Calculated properties

[ωB97X-D3(BJ)] gaseous Nb(NtBu)H2⁺, triplet, rearranged, cation of: (tert-butylimido)dihydridoniobium (remark: a ground state's spin is unsure): Nb-N distance = 1.888 Å, shortest Nb-H distance = 1.743 Å
[PBEsol + Landauer transport] hcp ruthenium(0001) / CsCl-structured IrAl(110), stack given from the bottom up, 10/5 in-plane cell matching, maximum strain 2.4%, parallel close-packed rows (remark: the same calculation in r2SCAN missed its lab check on sharp joins of pure metals; an idealized interface): specific resistance = 5.97 fΩ m², mean electron reflection probability (incident from the lower Ru) = 92.3 %, mean electron reflection probability (incident from the upper IrAl) = 60.8 %, Landauer conductance per area = 0.1283 ×10¹⁵ S/m²
[HSE06 on r²SCAN+rVV10 geometries] Pca2₁ HfO2 with Ga on 12.5% and Nb on 12.5% of the cation sites, stress-free, one SQS (Hf24Ga4Nb4O64), homogeneous switching, polar layers become spacers and spacers become polar: theoretical band gap (at the transition state) = 4.8 eV
[HSE06 on r²SCAN geometries] amorphous In-Ga-Zn-O (In:Ga:Zn = 1:3:6), O atom (bonded to 2 Ga and 1 Zn; to 3 Ga and 1 Zn without the defect; 2.46 Å from the defect) at an O vacancy holding one H (charge -1; as H on metal; the missing O was bonded to 2 Ga and 1 Zn; nearest metals Ga at 1.8 Å, Zn at 2.0 Å, Ga at 2.4 Å, Zn at 2.5 Å and Zn at 3.1 Å) (remark: such values missed their lab check; a learned potential made the glass; it may ionize in a larger cell; metals trap two of the electrons, and in HSE06 such forms are almost never as stable as charge +1; the sign means little, as η is near 1): quadrupole coupling C_Q of ¹⁷O = 2.99 MHz
[ωB97M-V with measured sublimation enthalpies and rev-vdW-DF2's formation energy of the solid] reaction Ti(N(CH3)2)2Cl2(g) + 11/3 Al(C2H5)3(g) → Al3Ti(s) + 2/3 AlCl3(g) + 2 CH3NCH2(g) + 11 C2H4(g) + 13/2 H2(g) (remark: this method missed its lab check): reaction enthalpy at 298 K = 10.63 eV
[r²SCAN with half a core hole] amorphous In-Ga-Zn-O (In:Ga:Zn = 4:1:1), O atom (of a hydroxyl; neighbours In at 2.17 Å (which has 5 O), In at 2.24 Å (6 O), In at 2.33 Å (6 O); H at 0.977 Å; 0.98 Å from the defect) at interstitial H (charge +1; as a hydroxyl; nearest metals In at 2.5 Å, In at 2.6 Å, In at 2.8 Å, Ga at 3.1 Å and In at 3.1 Å), 1 eV line broadening, absolute energy scale set by the measured peak of ZnO (remark: such values missed their lab check; a learned potential made the glass): onset of the O K-edge absorption (where the cross-section reaches 0.25 Mb) = 533.69 eV, centroid of the O K-edge absorption (over 528 to 548 eV) = 539.62 eV, peak energy of the O K-edge absorption (1st of 2 peaks) = 535.5 eV, peak energy of the O K-edge absorption (2nd of 2 peaks) = 539.1 eV
[DFT-LDA] ZrO2 in the tetragonal P42/nmc structure with Y replacing 12.5% of the cations, charge-balanced by vacancies on 3.12% of the O sites, 0% biaxial strain relative to the polar phase's (111) plane, lowest-energy orientation for this phase, one Zr28Y4O62 SQS cell (remark: not checked against measurements): mean optical permittivity = 5.38
[harmonic transition-state theory on rev-vdW-DF2] HCOOH* dissociation to COOH* and H* on the Ru(0001) surface with 1.3 preadsorbed EtCp ligands per nm², slab cell with a surface area of 1.59 nm² (remark: this method missed its lab check on clean surfaces' barriers; any barrier to entering the layer is left out): log10 of the reaction probability per collision from the gas (300 °C, if the layer doesn't block it) = 0.0